Simulation summary

r2SCAN+rVV10 predicts that VOTe [Pmmn, no. 59] has a second-order elastic constant C44 of 16.2 GPa, a second-order elastic constant C55 of 11.7 GPa and a second-order elastic constant C66 of 55.8 GPa. r2SCAN+rVV10 predicts that CuYKSe3 [P21/m, no. 11] has an ε_1 at 633 nm of 4.0 and an imaginary part of the relative permittivity at 633 nm of 1.8. r²SCAN gives AgGeSbO5 [C2/c, no. 15] a cell volume per atom of 12.7 A^3/atom. r²SCAN gives ZnAu6 [R-3m, no. 166] a Fermi-level density of states of 0.28 per eV per atom. HSE06 predicts that NbTlRbBr6 [C2/c, no. 15] has a computed min. direct gap of 1.45 eV. r²SCAN gives InCo4Ti5 [P4/mmm, no. 123] an Im ε_inter at ħω = 0.5 eV of 69, an Im ε_inter at ħω = 0.75 eV of 34, an Im ε_inter at ħω = 1 eV of 20, an Im ε_inter at ħω = 1.25 eV of 17, an Im ε_inter at ħω = 1.5 eV of 18 and an Im ε_inter at ħω = 2 eV of 20. r²SCAN predicts that CrFe4Pd [F-43m] has a magnetic moment of 1.22 μ_B/atom. r2SCAN+rVV10 predicts that AlSnBrCl4 [C2/m] has a main component V_zz of the EFG tensor at Br of -21.6 ×10²¹ V/m², a quadrupole asymmetry parameter for bromine of 0.53, a magnitude of C_Q(Br) of 161 MHz and a Br NQR frequency ν_NQR (highest line) of 84.4 MHz. Experiment gives As2S3 (phase not stated) a band gap of 2.44 eV. GW (G0W0@r2SCAN) predicts that anorpiment (As2S3) has a computed energy band gap of 2.98 eV. r²SCAN gives TaHfBiO6 [P-31c, no. 163] a second-order elastic constant C11 of 301 GPa, a second-order elastic constant C12 of 141 GPa, a second-order elastic constant C13 of 99.3 GPa, a second-order elastic constant C33 of 157 GPa, a second-order elastic constant C44 of 72.5 GPa and a second-order elastic constant C15 of 18.7 GPa. r²SCAN gives Fe2CrGe [F-43m] an average net Bader charge per Fe atom of 0.03 e, an average net Bader charge per Cr atom of 0.57 e and an average net Bader charge per Ge atom of -0.62 e. r²SCAN predicts that Mg6Ba4F19 [I23, no. 197] has an optical reflectivity R at 450 nm of 1 %, an optical reflectivity R at 550 nm of 2 %, an optical reflectivity R at 633 nm of 3 % and an optical reflectivity R at 650 nm of 2 %.